Computed values

In experiments on SiO2 (amorphous), the electron affinity is 0.9 eV (300 K, approximate). Within PBE+D3, the (0001) surface of quartz (silicon dioxide) in P3$_2$21, No. 154 (9.1 Å thin film) is found to have an E$_{vac}$ − E$_{CBM}$ of 4.6 eV.
Within HSE06@PBE, the (110) surface of Cs$_3$BrI$_2$ in P4/mmm, No. 123 (6.3 Å thin film) is found to have an E$_{vac}$ − E$_{CBM}$ of 1.2 eV.